{"compound": "C2H14CuF8N2O4V2", "space_group": "P-1", "method": "r²SCAN+U+rVV10", "occupation n_3d per V atom": 2.9, "occupied V 3d band centre relative to the VBM [eV]": -3.41, "occupation n_2p per C atom": 2.9, "occupied C 2p band centre relative to the VBM [eV]": -6.13, "occupation n_2p per O atom": 4.8, "occupied O 2p band centre relative to the VBM [eV]": -4.39}
{"compound": "Y2IrPd3Ge4", "space_group": "P4mm", "method": "r²SCAN", "occupation n_4d per Y atom": 2.0, "normalized first moment of the occupied Y 4d projected density of states about EF [eV]": -2.50, "occupation n_5d per Ir atom": 8.1, "normalized first moment of the occupied Ir 5d projected density of states about EF [eV]": -3.24, "occupation n_4d per Pd atom": 9.2, "normalized first moment of the occupied Pd 4d projected density of states about EF [eV]": -3.77}